Task: estimate the r2SCAN result for H diffusion along the Σ5(310)[001] symmetric tilt GB in bcc W (remark: this method missed its lab check).
Answer: segregation energy referenced to the solute's lowest-energy site in bulk W (negative values favor segregation) -1.03 eV